According to HSE06 on r2SCAN geometries, an O atom (bonded to 2 Ga and 1 Zn; 2.45 Å from the defect) at interstitial H (charge -1; as H on metal; nearest metals Zn at 1.6 Å, Ga at 1.9 Å, Ga at 2.9 Å, Ga at 2.9 Å and Ga at 3.0 Å) in amorphous gallium zinc oxide with an atomic Ga:Zn ratio of 2:1 (remark: such values missed their lab check; a learned potential made the glass; usually not the lowest form at this charge; the sign means little, as η is near 1) has a quadrupole coupling C_Q of ¹⁷O of -4.49 MHz.